Simulation summary

- Al2Ta3C (space group P4_132): r²SCAN average QTAIM charge of Ta 0.63 e, average QTAIM charge of Al 0.03 e, average QTAIM charge of C -1.97 e
- LaZn3Si2 (space group C2/m): r²SCAN average QTAIM charge of La 1.44 e, average QTAIM charge of Zn 0.00 e, average QTAIM charge of Si -0.73 e
- La3Y7 (space group C2/m): r²SCAN average QTAIM charge of La -0.05 e, average QTAIM charge of Y 0.02 e
- AlZnHf (space group Imma): r²SCAN average QTAIM charge of Hf 1.01 e, average QTAIM charge of Zn -1.12 e, average QTAIM charge of Al 0.11 e
- C3H8CuN2O4 (space group P2_1/c): r²SCAN+rVV10 average QTAIM charge of N -0.12 e, average QTAIM charge of H 0.13 e, average QTAIM charge of Cu 1.18 e, average QTAIM charge of C 0.29 e, average QTAIM charge of O -0.70 e
- CdNi4Li (space group F-43m): r²SCAN average QTAIM charge of Li 0.87 e, average QTAIM charge of Ni -0.28 e, average QTAIM charge of Cd 0.26 e
- Ga2CuMg (space group R3m): r²SCAN average QTAIM charge of Mg 1.57 e, average QTAIM charge of Cu -0.73 e, average QTAIM charge of Ga -0.42 e
- ScRhAu2 (space group I-4m2): r²SCAN average QTAIM charge of Sc 1.68 e, average QTAIM charge of Rh -0.45 e, average QTAIM charge of Au -0.61 e
- ReRh2Pt2 (space group I4/mmm): r²SCAN average QTAIM charge of Re 0.48 e, average QTAIM charge of Rh -0.09 e, average QTAIM charge of Pt -0.15 e
- C15H15Br2NO4 (space group P-1): r²SCAN+rVV10 average QTAIM charge of C 0.36 e, average QTAIM charge of H 0.06 e, average QTAIM charge of O -1.19 e, average QTAIM charge of N -1.33 e, average QTAIM charge of Br -0.06 e
- SnGaAg2Se4 (space group I-4): r²SCAN+rVV10 average QTAIM charge of Ag 0.32 e, average QTAIM charge of Ga 1.07 e, average QTAIM charge of Sn 1.05 e, average QTAIM charge of Se -0.69 e
- BaMn2(P2O7)2 (space group P-1): r²SCAN+U average QTAIM charge of Ba 1.72 e, average QTAIM charge of Mn 1.97 e, average QTAIM charge of P 3.87 e, average QTAIM charge of O -1.51 e
- TiNiIrGa (space group F-43m): r²SCAN average QTAIM charge of Ti 1.50 e, average QTAIM charge of Ni -0.25 e, average QTAIM charge of Ir -1.67 e, average QTAIM charge of Ga 0.42 e
- Ca(ClO4)2·4H2O (space group P-1): r²SCAN+rVV10 average QTAIM charge of Ca 1.70 e, average QTAIM charge of H 0.63 e, average QTAIM charge of Cl 3.38 e, average QTAIM charge of O -1.13 e
- AlGaZn (space group Amm2): r²SCAN average QTAIM charge of Zn -0.30 e, average QTAIM charge of Ga -0.37 e, average QTAIM charge of Al 0.67 e
- Hf5CrSb2 (space group I4/mcm): r²SCAN average QTAIM charge of Hf 0.96 e, average QTAIM charge of Cr -1.41 e, average QTAIM charge of Sb -1.69 e
- Ca2O2Br3 (space group C2/m): r²SCAN+rVV10 average QTAIM charge of Ca 1.59 e, average QTAIM charge of O -0.41 e, average QTAIM charge of Br -0.78 e
- AlNi3Ge (space group P-1): r²SCAN average QTAIM charge of Ni -0.60 e, average QTAIM charge of Al 1.88 e, average QTAIM charge of Ge -0.07 e
- Y12Co5In (space group Immm): r²SCAN average QTAIM charge of Co -2.05 e, average QTAIM charge of In -2.47 e
- Sn3PdSr3Ge2 (space group P-62m): r²SCAN average QTAIM charge of Sr 1.35 e, average QTAIM charge of Pd -0.84 e, average QTAIM charge of Sn -0.27 e, average QTAIM charge of Ge -1.20 e
- Bi2HgBa2 (space group Cmc2_1): r²SCAN+rVV10 average QTAIM charge of Ba 1.28 e, average QTAIM charge of Hg -0.39 e, average QTAIM charge of Bi -1.08 e
- Pb5Bi2Se2S6 (space group P-3m1): r²SCAN+rVV10 average QTAIM charge of Pb 1.05 e, average QTAIM charge of Bi 1.17 e, average QTAIM charge of Se -0.67 e, average QTAIM charge of S -1.05 e
- SnGaInAg (space group Pmm2): r²SCAN average QTAIM charge of Ag -0.28 e, average QTAIM charge of In 0.17 e, average QTAIM charge of Ga 0.11 e, average QTAIM charge of Sn -0.01 e
- CoCs3O4 (space group Pnma): r²SCAN+U average QTAIM charge of Cs 0.85 e, average QTAIM charge of Co 1.68 e, average QTAIM charge of O -1.06 e
- AuPdF6 (space group P2_1/c): r²SCAN average QTAIM charge of Pd 1.86 e, average QTAIM charge of Au 1.38 e, average QTAIM charge of F -0.54 e
- ordered Hf0.5Ti1.5Mn (space group P4/mmm): r²SCAN average QTAIM charge of Hf -0.31 e, average QTAIM charge of Ti 0.84 e, average QTAIM charge of Mn -1.10 e
- C11H18O3S2 (space group P21): r²SCAN+rVV10 average QTAIM charge of C 0.24 e, average QTAIM charge of H 0.04 e, average QTAIM charge of O -1.10 e, average QTAIM charge of S -0.02 e
- Ti3VIr2 (space group Pmmm): r²SCAN average QTAIM charge of Ti 1.27 e, average QTAIM charge of V -0.38 e, average QTAIM charge of Ir -1.72 e
- SnSb3P4O16 (space group Pm): r²SCAN average QTAIM charge of Sn 2.06 e, average QTAIM charge of Sb 2.12 e, average QTAIM charge of P 3.88 e, average QTAIM charge of O -1.50 e
- Au2Ag3La2 (space group C2/m): r²SCAN average QTAIM charge of La 1.57 e, average QTAIM charge of Ag -0.37 e, average QTAIM charge of Au -1.02 e
- AlRbP2Se7 (space group C2): r²SCAN+rVV10 average QTAIM charge of Rb 0.85 e, average QTAIM charge of Al 2.23 e, average QTAIM charge of P 0.52 e, average QTAIM charge of Se -0.59 e
- CuFe4Hf (space group F-43m): r²SCAN average QTAIM charge of Hf 1.53 e, average QTAIM charge of Fe -0.31 e, average QTAIM charge of Cu -0.28 e